cubic Sr2Pd (Fm-3m) was studied in DFT-LDA, where its C11 equals 82.49 GPa, its C12 equals 12.92 GPa and its C44 equals -3.23 GPa.

YAl2Ga2 (I4/mmm) was studied in MACE-MPA-0 (machine-learned potential) (remark: doubtful: the cell is unstable against strain in DFT), where its C11 equals 71.55 GPa, its C12 equals 57.59 GPa, its C13 equals 50.77 GPa, its C33 equals 94.70 GPa and its C44 equals -93.70 GPa.